Sc2ZrRh3 [Cmmm] / r²SCAN / colour parameter L* 70 / CIELAB red-green coordinate a* 6 / b* coordinate in CIELAB colour space 11 / CIE 1976 a,b chroma 13